DFT results

AsBa₂BiOSr₂ (Imm2) was studied in r²SCAN+D3(BJ)-ATM, where its ΔEf equals -1.8 eV atom⁻¹.

SBN50 (BaSrNb₄O₁₂) (P2/m) was studied in r²SCAN, where its ΔEf equals -3.1 eV atom⁻¹.

spinel CdO₄Rh₂ was studied in r²SCAN, where its ΔEf equals -1.0 eV atom⁻¹.

LaPdZn2Al (Imm2) was studied in AM05 (remark: doubtful: it includes the strain energy of another functional's geometry), where its ΔEf equals -0.5 eV atom⁻¹.

Within PBEsol, Pb₆Se₇Zn (I4/mmm) is found to have a ΔEf of -0.5 eV atom⁻¹.

Au4InSn3 (Pmm2) was studied in PET-MAD-S 1.6 (machine-learned potential), where its ΔEf equals -0.2 eV atom⁻¹.

Within LDA, IPTe (P3m1) is found to have a ΔEf of -0.2 eV atom⁻¹.

Within HSE06, CuPdSb₂ (P-3m1) is found to have a ΔEf of -0.3 eV atom⁻¹.

MoN₆Ti₅ (P-3m1) was studied in AM05 (remark: doubtful: it includes the strain energy of another functional's geometry), where its ΔEf equals -1.8 eV atom⁻¹.

chalcopyrite magnesium silicon arsenide (I-42d) was studied in PET-OMAD-S (machine-learned potential), where its ΔEf equals -0.3 eV atom⁻¹.

Within HSE06, CoPt₂Sn (P4/mmm) (remark: not the ground state; doubtful: the run may have ended in a false, metastable or unconverged electronic or spin state) is found to have a ΔEf of -0.5 eV atom⁻¹.

CaGeP₂ (I-42d) was studied in PBEsol, where its ΔEf equals -0.5 eV atom⁻¹.